Simulation summary

Calculations on N on O's site next to a vacancy of Y in cubic Y2O3 (Ia-3) (charge +1, spin 1/2, on the Y site with 6 O at a mean 2.28 Å, about C1 symmetry, nucleus: Y with 6 O at 2.16 to 2.80 Å, 3.72 Å from the atom with the most spin) with DD-PBE0 on HSE06 geometries (remark: the isotropic part lacks core polarization) yield an isotropic ⁸⁹Y hyperfine coupling a of -0.89 MHz and an axial ⁸⁹Y hyperfine coupling b (A∥ = a + 2b) of -0.22 MHz.